First-principles data

crystal	case	theory	remark	Cl-La ICOHP (avg.), added Cl attached to 3 La [eV]	ICOBI-derived mean bond order of Cl–La bonds formed by added Cl having 3 La in the first coordination shell
a rearranged form of hydroxylated hexagonal La2O3(0001), with OH, after replacing 5.0 OH per nm² by Cl	1.20 nm² cell	r2SCAN+rVV10	a rebuilt layer, which a real surface needn't reach; from a provisional projection	-2.26	0.35